First-principles data

When intermetallic WPd2 (#71) is calculated with DFT (PBEsol), the density of states within about 0.2 eV of the Fermi level is 0.569 states/eV per atom, the mean Fermi velocity is 4.957 10⁵ m/s, the shear modulus (Hill average) is 122.3 GPa, the Young's modulus (Hill average) is 318.9 GPa, the Poisson's ratio (Hill average) is 0.304 and the longitudinal speed of sound in a polycrystal is 5.373 km/s. When intermetallic WPt (#51) (on the lattice of TaPt) is calculated with DFT (PBEsol), the density of states within about 0.2 eV of the Fermi level is 0.712 states/eV per atom, the mean Fermi velocity is 3.788 10⁵ m/s, the Drude plasma energy (mean over directions) is 4.936 eV and the resistivity times mean free path, ρλ (mean over directions) is 9.933 10⁻¹⁶ Ω m². When Sn2SiC (#156) is calculated with HSE06 hybrid DFT, the density of states within about 0.2 eV of the Fermi level is 0.083 states/eV per atom. We ran r2SCAN-L on intermetallic TaPt6Al (#123) and found that its density of states within about 0.2 eV of the Fermi level is 0.189 states/eV per atom. When CaTiCu2 (P4/mmm) is calculated with PBEsol+SOC, the density of states within about 0.2 eV of the Fermi level is 0.960 states/eV per atom, the largest spin moment on one atom is 0.265 μB and the largest orbital moment on one atom, in size is 0.003 μB. We ran TPSS on yttrium dialuminide (#191) (-1% biaxial strain in the (0001) plane) and found that its density of states within about 0.2 eV of the Fermi level is 0.405 states/eV per atom, its mean Fermi velocity is 5.926 10⁵ m/s and its mean in-plane stress, positive in tension is -1.631 GPa. When Ta3RuVN5 (tantalum ruthenium vanadium nitride) (#156) is calculated with HISS (remark: doubtful: this method may have relaxed the cell to another structure than the given one), the density of states within about 0.2 eV of the Fermi level is 0.325 states/eV per atom. When intermetallic CaHfGa (#129) is calculated with HSE06 hybrid DFT, the density of states within about 0.2 eV of the Fermi level is 0.367 states/eV per atom, the shear modulus (Hill average) is 27.54 GPa, the Young's modulus (Hill average) is 70.11 GPa, the elastic constant C11 is 110.3 GPa, the elastic constant C12 is 6.85 GPa and the elastic constant C13 is 38.04 GPa.